Rb2ZnPo2 (Ibam) | DSH | computed largest spacing between adjacent energy levels near the Fermi level: 2.503 eV | computed energy gap between occupied and unoccupied states: 2.503 eV
Ti2Sn3S10 (P-3m1), Ti(Sn)^0 (site 2 of 2), 45-atom supercell | HSE06+D3(BJ) | computed largest spacing between adjacent energy levels near the Fermi level: 0.727 eV | computed energy gap between occupied and unoccupied states: 0.727 eV